First-principles data

Q: What does r²SCAN give for an O atom (bonded to 2 In and 1 Ga; 3.04 Å from the defect) at interstitial H (charge +1; as a hydroxyl; nearest metals Ga at 2.4 Å, Zn at 2.6 Å, Ga at 2.6 Å, In at 2.7 Å and In at 2.7 Å) in a-InGaZnO4 model prepared by cooling at 270 K/ps (remark: not checked against measurements; a learned potential made the glass; without the cell's charged background, about 0.2 eV higher per unit of positive charge; with the core hole its sign may differ)?
A: The initial-state O 1s binding energy relative to the average for oxygen in the defect-free film is -0.08 eV and the initial-state O 1s core-level shift (CLS) from the same atom's binding energy in the pristine structure is -0.19 eV.